| crystal | system | method | remark | result |
|---|---|---|---|---|
| amorphous RuO2 film on Ru(0001) bearing 3.8 OH/nm² (model of the native oxide on Ru) | reaction RuCpEt(CO)2 → Ru(C5H5)Et(CO)* + CO* (RuCpEt(CO)2 = dicarbonyl(cyclopentadienyl)(ethyl)ruthenium), supercell area of 1.57 nm² | RPBE//r2SCAN+rVV10 | r2SCAN+rVV10 missed its lab check on barriers; its electronic state is in doubt; one patch of a glass that a learned potential made | Ea from the adsorbed state 2.22 eV; ΔE‡ relative to the separated reactants 2.71 eV |
| amorphous HfO2 with 6.7 OH per nm² | reaction [C4H9S]* + ZrCl4 → Cl* + [C4H9S]ZrCl3 at a full inhibitor layer of butanethiol (bound by BuSH + OH* → C4H9S* + H2O; 3.3 per nm²), less one molecule per cell,, 1.19 nm² cell | r2SCAN+rVV10 | not checked against measurements; from a constrained structure, not a true saddle; one patch of a glass that a learned potential made | ΔE‡ relative to the separated reactants -1.21 eV; Ea from the adsorbed state 0.49 eV |
| clean (111) facet of Pt | reaction Ru(tmm)(CO)3 → Ru(tmm)(CO)3* (between the inhibitors; Ru(tmm)(CO)3 = tricarbonyl(trimethylenemethane)ruthenium) at a full inhibitor layer of pyridine (bound by pyridine → C5H4N* + ½ H2; 4.2 per nm²), less one molecule per cell,, supercell area of 1.67 nm² | r2SCAN+rVV10 | not checked against measurements; the inhibitors move aside, over an unknown barrier; the top may be a constrained point on the way into the layer | ΔE‡ relative to the separated reactants 0.06 eV; Ea from the adsorbed state 0.67 eV |
| clean (10-10) facet of Ru | inhibitor layer of (dimethylamino)trimethylsilane (bound by SiMe3(NMe2) → SiC5H14N* + ½ H2), supercell area of 0.92 nm² | optB88-vdW//r2SCAN+rVV10 | r2SCAN+rVV10 missed its lab check on layers' densities and losses; its electronic state is in doubt | reaction energy per molecule for raising the grafting density from 0 to 1.1 nm⁻² -1.42 eV |
| Mo native oxide, modeled as a-MoO3 with 4.1 OH/nm² | MoO2Cl2 adsorbed on a full inhibitor layer of acetic acid (bound by AcOH + OH* → C2H3O2* + H2O; 4.1 per nm²), supercell area of 1.46 nm² | transition-state theory on optB88-vdW//r2SCAN+rVV10 | not checked against measurements; a structure isn't fully relaxed; one patch of a glass that a learned potential made; the reference layer relaxed to a lower form; with estimated vibrations | Arrhenius activation energy of molecular desorption at 400 °C 0.77 eV; log10(k_des/s⁻¹) for molecular desorption at 250 °C 10.7; log10(k_des/s⁻¹) for molecular desorption at 400 °C 12.3 |
| hydroxylated rutile SnO2(110) with terminal and bridging OH at 4.7 and 4.7 per nm² respectively | HfCl4 adsorbed on a full inhibitor layer of (dimethylamino)trimethylsilane (bound by SiMe3(NMe2) + H* → SiC3H9* + C2H7N; 2.3 per nm²), supercell area 1.29 nm², p_gas = 10 Pa | transition-state theory on r2SCAN+rVV10 | not checked against measurements; sensitive to the slab's thickness; with estimated vibrations | common logarithm of the fraction of sites occupied by the intact molecule at equilibrium at 250 °C, disregarding reactions -10.5 |
| clean TiN(100) surface | tricarbonyl(trimethylenemethane)ruthenium adsorbed on a full inhibitor layer of diethyl disulfide (bound by Et2S2 → 2 C2H5S*; 2.8 per nm²), supercell area of 1.78 nm² | optB88-vdW//r2SCAN+rVV10 | not checked against measurements; its electronic state is in doubt | ΔE_ads for the molecularly adsorbed state (negative = stable) -0.61 eV |
| a-SiO2 (4.1 OH/nm²) | reaction O-H* + Ru(tmm)(CO)3 → O-Ru(CO)3(tmm·H)* (Ru(tmm)(CO)3 = tricarbonyl(trimethylenemethane)ruthenium) at a full inhibitor layer of (dimethylamino)dimethyl(3,3,3-trifluoropropyl)silane (bound by SiMe2(C2H4CF3)(NMe2) + H* → SiC5H10F3* + C2H7N; 2.1 per nm²), supercell area of 1.45 nm² | rev-vdW-DF2//r2SCAN+rVV10 | not checked against measurements; one patch of a glass that a learned potential made; the slab has a lower form | reaction energy before product desorption, relative to the separated reactants 0.29 eV |
| clean (111) facet of Cu | reaction HfCl4 → HfCl3* + Cl* at a full inhibitor layer of 1-hexene (bound by BuCHCH2 → C6H11* + ½ H2; 2.7 per nm²), supercell area 1.48 nm², p_gas = 10 Pa | transition-state theory on rev-vdW-DF2//r2SCAN+rVV10 | not checked against measurements; the inhibitors move aside, over an unknown barrier; the product can fall back, so it assumes a further step that takes 1 s; the top may be a constrained point on the way into the layer; with estimated vibrations | log10(net TOF / s⁻¹) at 150 °C, without competing reactions -5.7; log10(net TOF / s⁻¹) at 250 °C, without competing reactions -6.9; log10(net TOF / s⁻¹) at 350 °C, without competing reactions -7.7 |
| clean (110) facet of W | HfCl4 adsorbed on a full inhibitor layer of FC6H4NH2 (bound by FC6H4NH2 → C6H5NF* + ½ H2; 2.7 per nm²), less one molecule per cell,, supercell area 1.48 nm², p_gas = 10 Pa | transition-state theory on optB88-vdW//r2SCAN+rVV10 | not checked against measurements; with estimated vibrations | common logarithm of the fraction of sites occupied by the intact molecule at equilibrium at 250 °C, disregarding reactions 0.0 |
| bare NiAl(110) | reaction [C6H6N]* + MoO2Cl2 → Cl* + [C6H6N]MoO2Cl at a full inhibitor layer of aniline (bound by aniline → C6H6N* + ½ H2; 4.3 per nm²), 0.92 nm² cell, gas at 10 Pa | transition-state theory on r2SCAN+rVV10 | not checked against measurements; from a constrained structure, not a true saddle; the top may be a constrained point on the way into the layer; with estimated vibrations | log10 A (s⁻¹), reaction from the adsorbed state, 400 °C 11.6; log k (base 10, k in s⁻¹) for the surface reaction from the adsorbed state at 400 °C 2.0 |
| a-Al2O3 (7.2 OH/nm²) | reaction Ru(cymene)(chd) → Ru(cymene)* + chd (Ru(cymene)(chd) = (1,3-cyclohexadiene)(p-cymene)ruthenium), supercell area 1.11 nm², p_gas = 10 Pa | transition-state theory on optB88-vdW//r2SCAN+rVV10 | r2SCAN+rVV10 missed its lab check on sticking probabilities; a lower path may exist; crowded by its periodic images; includes a surface proton's move; one patch of a glass that a learned potential made; other bonds change too; the adsorbed product is no minimum; the products lie above the transition state; the saddle may be that of another motion; the slab has a lower form | log10(net TOF / s⁻¹) at 150 °C, without competing reactions -24.8; log10(net TOF / s⁻¹) at 250 °C, without competing reactions -17.9; log10(net TOF / s⁻¹) at 350 °C, without competing reactions -14.5; log10(net TOF / s⁻¹) at 450 °C, without competing reactions -12.1 |
| Cu2O(100) with 5.6 bridging OH per nm² (a model of copper's native oxide), carrying the product of O-H* + Ru(EtCp)(NC4H4) → O-Ru(EtCp)* + pyrrole | reaction Ru(EtCp)* + H2 → RuH(EtCp)* + H* (with that H on an atom that held the fragment), 1.43 nm² cell | HSE06-D3(BJ)//r2SCAN+rVV10 | not checked against measurements; the precursor's own reaction is doubtful | reaction energy before product desorption, relative to the separated reactants 0.19 eV |
| clean (110) facet of Mo | reaction C11H19O2* + H2 → Hthd + H* at a full inhibitor layer of 2,2,6,6-tetramethyl-3,5-heptanedione (enol) (bound by Hthd → C11H19O2* + ½ H2; 1.3 per nm²), supercell area of 1.54 nm² | RPBE//r2SCAN+rVV10 | r2SCAN+rVV10 missed its lab check on layers' densities and losses | reaction energy before product desorption, relative to the separated reactants 0.51 eV; net reaction energy with reactants and products at infinite separation -0.18 eV; energy cost of desorbing the volatile by-product -0.69 eV |
| hydroxylated monoclinic ZrO2(-111), with 4.5 bridging OH per nm², carrying the product of O-H* + Mo(NMe2)4 → O-Mo(NMe2)3* + HNMe2 | reaction Mo(NMe2)3* + H2 → MoH(NMe2)2* + HNMe2 (with further changes of bonds), supercell area of 1.33 nm² | HSE06-D3(BJ)//r2SCAN+rVV10 | not checked against measurements; other bonds change too; the precursor's own reaction is doubtful | net reaction energy with reactants and products at infinite separation 0.77 eV |
| model of the native oxide film on cobalt, wurtzite CoO(0001) with bridging OH at a surface density of 5.7 nm⁻² | reaction O-[C3H9Si]* + Ru(EtCp)2 → O-Ru(EtCp)* + [C3H9Si]EtCp (Ru(EtCp)2 = bis(ethylcyclopentadienyl)ruthenium) at a full inhibitor layer of (dimethylamino)trimethylsilane (bound by SiMe3(NMe2) + H* → SiC3H9* + C2H7N; 2.8 per nm²), supercell area 1.40 nm², p_gas = 10 Pa | transition-state theory on optB88-vdW//r2SCAN+rVV10 | not checked against measurements; from a constrained structure, not a true saddle; the final products' energy is unknown; this method nearly closes the oxide's gap; with estimated vibrations | log10(net TOF / s⁻¹) at 150 °C, without competing reactions -66.2; log10(net TOF / s⁻¹) at 250 °C, without competing reactions -53.7; log10(net TOF / s⁻¹) at 350 °C, without competing reactions -45.3 |
| amorphous TiO2 surface with 4.1 OH per nm², after ligand-exchange chemisorption O-H* + Ru(dmpd)2 → O-Ru(dmpd)* + Hdmpd | H2 adsorbed, supercell area 1.46 nm², p_gas = 10 Pa | transition-state theory on r2SCAN+rVV10 | not checked against measurements; one patch of a glass that a learned potential made; the precursor's own reaction is doubtful | common logarithm of the fraction of sites occupied by the intact molecule at equilibrium at 250 °C, disregarding reactions -6.6 |
| hydroxylated (0001) surface of hexagonal La2O3 with 10.0 OH groups per nm² | reaction MoCl5 → MoCl4* + Cl* at a full inhibitor layer of aniline (bound by aniline + OH* → C6H6N* + H2O; 3.3 per nm²), less one molecule per cell,, supercell area of 1.20 nm² | optB88-vdW//r2SCAN+rVV10 | not checked against measurements; a surface atom is drawn up, over an unknown barrier; from a constrained structure, not a true saddle; other bonds change too; the slab has a lower form; the surface has many forms, and lower ones may exist | ΔE‡ relative to the separated reactants -2.81 eV; ΔETS, inhibited minus uninhibited surface, each at its best site 1.08 eV |
| clean (111) facet of Rh | inhibitor layer of aniline (bound by aniline → C6H6N* + ½ H2), supercell area 0.99 nm², surface density 1.0 molecules per nm² | r2SCAN+rVV10 | - | work function (WF) 4.36 eV |
| Ge(100)-p(2×2) (bare surface, buckled dimers) | reaction Si2H6 → SiH2(SiH3)* + H*, supercell area of 1.28 nm² | HSE06-D3(BJ)//r2SCAN+rVV10 | not checked against measurements | reaction energy before product desorption, relative to the separated reactants -1.63 eV |
| bare Si(100), with buckled dimers (p(2×2)) versus amorphous HfO2 with 6.7 OH per nm² | initial uptake of B2H6 with no inhibitor, precursor at 10 Pa | transition-state theory on optB88-vdW//r2SCAN+rVV10 (no better than guessing on published processes) | r2SCAN+rVV10 missed its lab check on sticking probabilities; first steps on ideal surfaces, not a film's selectivity; one patch of a glass that a learned potential made; the limits are for a further step that takes 1 s or no time; this approach missed its lab check on selectivity; uptake on HfO2 may be too low; uptake on bare Si may be too low | log10(uptake rate on bare Si / uptake rate on HfO2) at 400 °C (lower bound) 1.7; log10(uptake rate on bare Si / uptake rate on HfO2) at 500 °C (lower bound) 0.0; log10(uptake rate on bare Si / uptake rate on HfO2) at 600 °C (lower bound) -1.3; upper limit of the log10 uptake rate ratio, bare Si vs. HfO2, at 400 °C 4.3; upper limit of the log10 uptake rate ratio, bare Si vs. HfO2, at 500 °C 3.9; upper limit of the log10 uptake rate ratio, bare Si vs. HfO2, at 600 °C 3.5 |